First-principles data

Compound	Case	Functional	Remark	¹⁷O quadrupolar coupling constant C_Q [MHz]	η$_{Q}$
amorphous InGaZnO$_{4}$	O atom (bonded to 1 Ga and 3 Zn at 1.81 to 2.17 Å), defect-free, melt-quenched sample 4	r2SCAN	such values missed their lab check; a learned potential made the glass	2.28	0.52